Simulation summary

Al4BAs4Sb in Cm; PET-MAD-S 1.6 (machine-learned potential); bulk modulus K: 71 GPa